Computed values

arsenopyrite-type IrN2, +1.2% biaxial strain in the (010) plane; HSE06 hybrid DFT; calculated VBM–CBM gap 1.07 eV